Simulation summary

Pd4Cu [I4/mmm] by DFT-r2SCAN => bulk modulus 180 GPa
ZnMgS2 [Pna21] by DFT-r2SCAN => formation energy -1.31 eV per atom
V6GaSn [Pm-3] by DFT-r2SCAN => formation energy -0.18 eV per atom
ZnYPO [R-3m] by derived from HSE06, and from the study of doping limits (r2SCAN+rVV10, against HSE06's band edges) => span between the two doping limits 2.14 eV
Ge3Se4(110) slab [P212121] by r2SCAN+rVV10 => surface energy 0.27 J/m²
TiAg20Au15 [Pmm2] by DFT-PBEsol => magnetic moment 0.00 μB per atom
HgAg2Mg3 [P-3m1] by r2SCAN+rVV10 => volume 18.5 Å³ per atom
SrGe(PO4)2 [C2/m] by DFT-HSE06 => calculated least direct gap 6.64 eV
La2PbTe4(112) slab [I-42d] by DFT-r2SCAN => surface energy 0.37 J/m²
InBiO4 [P2/c] by r2SCANh => calculated band gap 1.07 eV
GaNbRh2(110) slab [I4/mmm] by DFT-r2SCAN => work function 4.29 eV
Pt6MnSc [Fm-3m] by DFT-r2SCAN => density 17.12 g/cm³, energy above competing phases 25 meV/atom, cohesive energy 5.94 eV/atom, states at Fermi level 0.97 per eV per atom
InSc3O(221) slab [Pm-3m] by DFT-r2SCAN => surface energy 1.36 J/m²
Li2B2Se5 [Cmcm], (111) surface by r2SCAN+rVV10 => ionization energy 5.61 eV
YGe3 [Cmcm] by DFT-PBEsol => shear modulus 57 GPa, Young's modulus 139 GPa
Al10Si2O19 [Pm] by DFT-r2SCAN => bulk modulus 125 GPa; vs measured: Al5SiO9.5 (alloy, mullite, Pbam): bulk modulus = 169.4 GPa (single crystal, 298 K, derived from single-crystal elastic constants, Brillouin spectroscopy)
La2Ga6Al [P-3m1] by revTPSS => formation energy -0.60 eV per atom
FeCd15Cu32O64 [I-4] by r2SCAN+U => volume 10.6 Å³ per atom
spinel ZnIn2O4 [Fd-3m] by DFT-r2SCAN => density 6.70 g/cm³, energy above competing phases 32 meV/atom, cohesive energy 4.25 eV/atom
HfIn2O5 [Cmcm] by DFT-HSE06 => calculated least direct gap 4.16 eV
OsSi15C16(001) slab [Cm] by DFT-r2SCAN => surface energy 2.41 J/m²
MoLuO4(010) slab [C2/c] by the study of adsorption in HSE06 (starting from r2SCAN+rVV10's structures) => adsorption energy of H2O by HSE06 -0.84 eV
Zn7Au2Cu2 [C2/m] by DFT-r2SCAN => volume 14.5 Å³ per atom
ZrHoN2 [R-3m] by DFT-r2SCAN => volume 13.0 Å³ per atom